Within r2SCAN+U, Mg4Co2GeO8 (I4/mmm) is found to have a maximum local moment m_max of 2.57 μ_B, a saturation magnetisation μ_0M_s of 0.00 T and a magnetic energy difference ΔE = E_other − EFM (lowest-energy other order) of -84 meV per magnetic atom.
ScCoGa5 (P4/mmm) was studied in r²SCAN, where its heat of formation equals -0.44 eV atom⁻¹.